Computed values

Crystal	Symmetry	Theory	Remark	Relative energy E_rel (reference: P63mc structure) [meV per atom]
rock-salt silicon carbide	#225	non-SCC DFTB (tight binding)	-	892.5
BaPdO3	C2/m	DFT (LDA)	-	0.19
CaAuAs	#189	mBEEF	doubtful	113.4